Computed values

formula  space group  functional  formation enthalpy [eV/atom]
Rb₂LiGdH₆  Fm-3m  r2SCAN+rVV10  -0.3